Simulation summary

Si(111) with one H on each top Si atom, etch step F2(g) → F (on its neighbour Si and a further Si) + F (on the site's own Si), with the surface's Si-Si parted (the first reaction of F2 near the Si-Si back bond of (*Si)3SiH), surface unit cell of 1.15 nm² by rev-vdW-DF2//r2SCAN+rVV10 (remark: not checked against measurements) → energy of reaction, separated reactants to product -4.98 eV
77° asymmetric grain boundary (9 -5 -4 -3)/(-3 8 -5 -7) containing O solute atoms in close-packed hexagonal Ru, lowest arrangement found, 8.69 solute atoms per nm² by RPBE (remark: not checked against measurements; the solute changed the boundary's structure; a lower structure may exist) → mean E_seg per solute from the lowest-energy site in bulk Ru, negative if bound -2.35 eV
bare Pt(111), surface Pt atom (bonded to 9 Pt, and to Mo of the adsorbate; 0.1 Å above the adsorbate-free surface's top heavy atom) beside the adsorbed product of the step MoO2Cl2 → MoO2Cl* + Cl*, coverage 0.94 per nm² by RPBE ΔSCF on r2SCAN+rVV10 geometries (remark: its lab check passed, but had no case like this; the program warned about the relaxation's electronic state; the product may have lower forms) → BE(Pt 4f7/2) relative to the Fermi edge with single-line experimental calibration 71.49 eV, Pt 4f7/2 chemical shift referenced to the substrate's own Pt 4f7/2 line 0.43 eV
perovskite CaTiO3 with 2 La for Ca and 1 Ca vacancy in 8 formula units, lowest arrangement found, stress-free, space group Pmm2 by r2SCAN+rVV10 (remark: not checked against measurements) → effective coordination number (ECN) of calcium 7.3, maximum displacement d_max of Ca from its ideal site 0.42 Å, average bond length at the Ti sites 1.939 Å, minimum Ti bond distance d_min 1.830 Å, effective coordination number (ECN) of titanium 5.6, maximum displacement d_max of Ti from its ideal site 0.19 Å
amorphous In-Ga-O with In:Ga = 1:1, O atom (bonded to 2 In and 1 Ga at 1.84 to 2.20 Å) (the lower in coupling of 2 such), quenched, defect-free, sample ID 2 by LAK on r2SCAN geometries (remark: such values missed their lab check; a learned potential made the glass) → ¹⁷O C_Q 4.50 MHz
short-circuited TiN(111)/ZrO2(001)/TiN(111) capacitor with a polar Pca2_1 film and Ti-terminated electrodes, 4 cation planes thick, rock-salt TiN strained to fit the film, abrupt single-domain model, polarization counted from cubic fluorite, polarity named as it started, planes counted from the interface that the polarization points away from by r2SCAN+rVV10 (remark: not checked against measurements; the film distorted out of its phase) → g(EF) for cation layer 1 0.22 per eV per cation, g(EF) for cation layer 2 0.026 per eV per cation, g(EF) for cation layer 3 0.055 per eV per cation, g(EF) for cation layer 4 0.34 per eV per cation
pristine TiN(100), reaction Zr(NMe2)4 → C8H23N4Zr* + H* (by C-H scission, on the surface's metal atoms; Zr(NMe2)4 = tetrakis(dimethylamido)zirconium) at a full inhibitor layer of aniline (bound by aniline → C6H6N* + ½ H2; 4.5 per nm²), 1.78 nm² surface unit cell by rev-vdW-DF2//r2SCAN+rVV10 (remark: not checked against measurements; a higher saddle may lie on the way; an unconfirmed saddle) → saddle-point energy relative to the isolated reactants 2.59 eV, change in transition-state energy due to the inhibitor (inhibited − uninhibited, most favorable site on each) 4.31 eV
reaction H2O* + O* → 2 OH* on Si-terminated C54-TiSi2(111) by r2SCAN+rVV10//rev-vdW-DF2 (remark: not checked against measurements) → energy change of the surface reaction, each species adsorbed on its own -0.29 eV
clean (-111)-oriented monoclinic ZrO2 surface, surface Zr atom (bonded to 5 O, and to F of the adsorbate; 1.4 Å below the adsorbate-free surface's top heavy atom) beside reacted XeF2 (split into Xe (on Zr) and 2 × F (on Zr)), areal coverage of 0.75 per square nanometer by r2SCAN on r2SCAN+rVV10 geometries (remark: other products may be lower) → initial-state Bader charge of Zr (no core hole) 2.67 e, Bader atomic charge q(Zr) in the core-hole final state, hole charge counted 2.74 e
amorphous Ga-Zn oxide (Ga:Zn = 1:1), O atom (bonded to 1 Ga and 3 Zn; to 1 Ga and 2 Zn without the defect; 3.02 Å from the defect) at an O vacancy (charge 0; the missing O was bonded to 3 Ga; nearest metals Ga at 1.5 Å, Ga at 1.7 Å, Ga at 2.7 Å, Zn at 3.1 Å and Zn at 3.2 Å) by r2SCAN (remark: such values missed their lab check; a learned potential made the glass) → ¹⁷O C_Q -2.59 MHz, quadrupolar asymmetry 0.54
surface reaction W(CO)5_ads → W(CO)4_ads + CO_ads over W(110) by RPBE//rev-vdW-DF2 (remark: this method puts whole depositions too far uphill) → energy change of the surface reaction, each species adsorbed on its own -0.06 eV
electron ionization of gaseous SeI with loss of a neutral iodine atom to leave Se⁺ + 2e⁻ by CCSD(T)//ωB97X-D3(BJ) (remark: not checked against measurements) → thermochemical threshold at 0 K 11.47 eV